crystal & system & method & remark & average Dy bond length [Å] & effective coordination number (ECN) of dysprosium & average Al bond length [Å] & effective coordination number (ECN) of aluminum \\
\hline
4H hexagonal DyAlO3 & stress-free, space group P31c & r²SCAN+rVV10 & not checked against measurements; the 4H hexagonal cell's phonons weren't tested & 2.302 & 5.9 & 1.894 & 5.9 \\